Computed values

non-crystalline InGaZnO₄, O atom (bonded to 1 In, 1 Ga and 1 Zn; 3.34 Å from the defect) at an O vacancy holding two H (charge 0; as two H on metals; the missing O was bonded to 3 In and 1 Zn; nearest metals Zn at 1.9 Å, In at 2.2 Å, In at 2.2 Å, In at 2.3 Å and Zn at 3.0 Å) by LAK on r²SCAN geometries (remark: such values missed their lab check; a learned potential made the glass) => ¹⁷O quadrupolar coupling constant C_Q 4.52 MHz